Computed values

Task: estimate the RPBE result for interstitial C at the Σ5 (310)[001] symmetric tilt grain boundary in fluorite CoSi2 (GB solute coverage = 1.12 atoms nm⁻²) (remark: not checked against measurements; a lower structure may exist).
Answer: ΔE_seg, most stable site, referenced to the like site in bulk CoSi2 (negative for binding) -1.46 eV